1. gaseous VEt4, name: tetraethylvanadium: ωB97X-D3(BJ) charge on the V atom from Hirshfeld population analysis (HPA) 0.42 e, net Hirshfeld charge on each C2H5 ligand -0.11 e, Hirshfeld spin population ρ_spin(V) 1.02, Hirshfeld spin population on each ethyl ligand -0.01